DFT results

formula; space group; method; bulk modulus B [GPa]; measured
Ta₂NbTe₆; Cm, monoclinic; PET-OMAD-S (machine-learned potential); 43; -
AlGa3P4; P-43m; PET-OMAD-S+D3(BJ) (machine-learned potential); 85; -
ordered LiTa₀.₅Nb₀.₅O₃; R3, rhombohedral; DFT (PBEsol); 121; -
ordered BeBr₁.₅Cl₀.₅; Cm, monoclinic; PET-OMAD-S+D3(BJ) (machine-learned potential); 13; -
SnSiO4; C2; MACE-MPA-0 (machine-learned potential); 21; -
ordered Zr₀.₅Ti₀.₅Si; Pmc2₁, orthorhombic; SevenNet-l3i5 (machine-learned potential); 143; -
ordered Cd₀.₇₅Hg₀.₂₅S₀.₅Se₀.₅; Cm, monoclinic; Stillinger-Weber (force field); 57; -
ordered InSe₀.₅S₀.₅; P6₃mc, hexagonal; rVV10; 29; -
ordered In₀.₆Al₀.₄P₀.₆As₀.₄; Cm, monoclinic; PET-OMat-S (machine-learned potential); 62; -
MnFe2; P-3m1; MEAM (force field); 147; -
ordered Sc₀.₅In₀.₅N; I4₁/amd, tetragonal; DFT (PBEsol); 194; -
ordered ZnSe₀.₅Te₀.₅; P3m1, trigonal; PW91; 46; -
FePtNi₂; P6̄m2, hexagonal; EAM (force field); 162; -
ordered Sc₀.₃₇₅In₀.₁₂₅Ga₀.₅N; P1, triclinic; PET-MAD-S 1.6 (machine-learned potential); 156; -
Cd₃Al₂SnO₈; Cm, monoclinic; MACE-MPA-0 (machine-learned potential); 141; -
In2ScGaAl4N8; Cm; PET-OMAD-S+D3(BJ) (machine-learned potential); 175; -
ordered MgSn₀.₅Si₀.₅N₂; Pc, monoclinic; DFT (PBEsol); 148; -
Sb3GaSe4Te2; Cm; DFT-LDA; 41; -
ordered Sn₀.₂Si₀.₈C; R3m, rhombohedral; MACE-MPA-0 (machine-learned potential); 190; -
ScCuTe₂; P3m1, trigonal; DFT (PBE); 55; -
ordered Cs₀.₂₅Rb₀.₇₅Cl; Im3̄m, cubic; MACE-MPA-0 (machine-learned potential); 16; -
Ge4TeS3; Pm-3m; DFT (PBE); 59; -
rock salt BaSe; -; PET-OMat-S (machine-learned potential); 35; bulk modulus 41.5 GPa
beta-MgCl₂; P3̄m1, trigonal; PBE+D3(BJ); 22; -